DFT results

Task: estimate the rev-vdW-DF2//r²SCAN+rVV10 result for the reaction HfH4* → Hf vacancy + HfH4(g) at a top Hf atom (originally bonded to 6 F) on amorphous HfF4 model (1.39 nm² supercell) (remark: not checked against measurements; includes a rearrangement of the surface; one site of one small amorphous model).
Answer: ΔE_des of the etch product 3.77 eV

Task: estimate the RPBE//r²SCAN+rVV10 result for the reaction Ni(NMe2)* + F* → Ni vacancy + NiF(NMe2)(g) at a top Ni atom (originally bonded to 5 F) on (110)-oriented NiF2 surface (1.20 nm² supercell) (remark: not checked against measurements).
Answer: ΔE_des of the etch product 1.21 eV

Task: estimate the r²SCAN+rVV10 result for the reaction Hf(hfac)3* + F* → Hf vacancy + HfF(hfac)3(g) at a top Hf atom (originally bonded to 6 F) on (-111)-oriented HfF4 surface (1.78 nm² supercell) (remark: not checked against measurements; a state may be metastable).
Answer: ΔE_des of the etch product 3.09 eV

Q: What does ωB97M-V//r²SCAN+rVV10 give for the reaction YCl* + 2 F* → YF2Cl(g) at the added Y atom (originally bonded to 6 F) on (010) YF3 with one additional YF3 unit (1.66 nm² supercell) (remark: not checked against measurements)?
A: The ΔE_des of the etch product is 3.39 eV.

Task: estimate the rev-vdW-DF2//r²SCAN+rVV10 result for the reaction Mn(NMe3)2* + 2 Cl* → Mn vacancy + MnCl2(NMe3)2(g) at a top Mn atom (originally bonded to 5 Cl) on (10-14)-oriented MnCl2 surface (1.58 nm² supercell) (remark: not checked against measurements; a state may be metastable).
Answer: ΔE_des of the etch product 1.64 eV

Q: What does r²SCAN+rVV10 give for the reaction Al(dmae)3* → Al vacancy + Al(dmae)3(g) (dmae = 2-dimethylaminoethoxide) at a top Al atom (originally bonded to 5 F) on five-coordinate site of α-AlF3(01-12) (1.92 nm² supercell) (remark: not checked against measurements; a state may be metastable; crowded by its periodic images)?
A: The ΔE_des of the etch product is 6.73 eV.

Task: estimate the HSE06-D3(BJ)//r²SCAN+rVV10 result for the reaction Cu(Me2amd)* + Cl* → Cu vacancy + CuCl(Me2amd)(g) (Me2amd = N,N'-dimethylacetamidinate) at a top Cu atom (originally bonded to 4 Cl) on (001)-oriented CuCl2 surface (1.67 nm² supercell) (remark: not checked against measurements; a ligand is more a radical than an anion; a lower magnetic state may exist; its electronic state is in doubt).
Answer: ΔE_des of the etch product 2.19 eV

Q: What does HSE06-D3(BJ)//r²SCAN+rVV10 give for the reaction Hf(C2H5)3* + F* → Hf vacancy + HfF(C2H5)3(g) at a top Hf atom (originally bonded to 6 F) on amorphous HfOF2 model (1.39 nm² supercell) (remark: not checked against measurements; one site of one small amorphous model)?
A: The ΔE_des of the etch product is 2.61 eV.

Task: estimate the ωB97M-V//r²SCAN+rVV10 result for the reaction Hf(N2H4)* + 4 F* → Hf vacancy + HfF4(N2H4)(g) at a top Hf atom (originally bonded to 6 F; already out on the surface, 6.3 Å from its lattice site) on surface-fluorinated monoclinic HfO2(-111) (F coverage: 18.3 atoms/nm²) (rebuilt surface structure, A_cell = 1.31 nm²) (remark: not checked against measurements; the surface has many rebuilt forms, and lower ones may exist; the surface is metastable, as it has a lower form).
Answer: ΔE_des of the etch product 3.08 eV

Q: What does rev-vdW-DF2//r²SCAN+rVV10 give for the reaction Sc(SCH3)3* → Sc vacancy + Sc(SCH3)3(g) at a top Sc atom (originally bonded to 5 F) on fivefold site of ScF3(100) (1.62 nm² supercell) (remark: not checked against measurements; a state may be metastable; includes a rearrangement of the surface; the vacancy's form may be peculiar to r2SCAN+rVV10)?
A: The ΔE_des of the etch product is 5.32 eV.

Q: What does RPBE//r²SCAN+rVV10 give for the reaction Zn(hfac)* + F* → Zn vacancy + ZnF(hfac)(g) at a top Zn atom (originally bonded to 5 F) on (101)-oriented ZnF2 surface (1.32 nm² supercell) (remark: not checked against measurements)?
A: The ΔE_des of the etch product is 1.34 eV.

Q: What does RPBE//r²SCAN+rVV10 give for the reaction Ba(C2H5)* + F* → Ba vacancy + BaF(C2H5)(g) at a top Ba atom (originally bonded to 7 F) on BaF2(111) (1.48 nm² cell) (remark: not checked against measurements)?
A: The ΔE_des of the etch product is 3.72 eV.

Task: estimate the ωB97M-V//r²SCAN+rVV10 result for the reaction Ga(en)* + 3 F* → Ga vacancy + GaF3(en)(g) (en = ethylenediamine) at a top Ga atom (originally bonded to 3 F and 2 O) on fluorinated β-Ga2O3(010), with 11.6 F per nm² (1.37 nm² cell) (remark: not checked against measurements; the surface is metastable, as it has a lower form).
Answer: ΔE_des of the etch product 6.19 eV

Task: estimate the HSE06-D3(BJ)//r²SCAN+rVV10 result for the reaction Ga(OH)* + 2 F* → Ga vacancy + GaF2(OH)(g) at a top Ga atom (originally bonded to 5 F) on GaF3(01-12) at its fivefold site (2.01 nm² cell) (remark: not checked against measurements).
Answer: ΔE_des of the etch product 4.71 eV

Q: What does r²SCAN+rVV10 give for the reaction CdCl2* → Cd vacancy + CdCl2(g) at a top Cd atom (originally bonded to 7 F) on (111)-oriented CdF2 surface (1.50 nm² supercell) (remark: not checked against measurements)?
A: The ΔE_des of the etch product is 4.61 eV.

Task: estimate the RPBE//r²SCAN+rVV10 result for the reaction Hf(CNCH3)2* + 4 Cl* → Hf vacancy + HfCl4(CNCH3)2(g) at a top Hf atom (originally bonded to 4 O and 3 Cl) on chlorinated monoclinic HfO2(-111), with 9.2 Cl per nm² (1.31 nm² cell) (remark: not checked against measurements; a state may be metastable; includes the strain of a crowded layer; may include a rearrangement of the surface).
Answer: ΔE_des of the etch product -1.04 eV